crystal; symmetry; theory; 1D u_rms(Te) at 298 K (r2SCAN+rVV10) [Å]
TmScRh2Te2; P21/m; r2SCAN+rVV10, harmonic; 0.092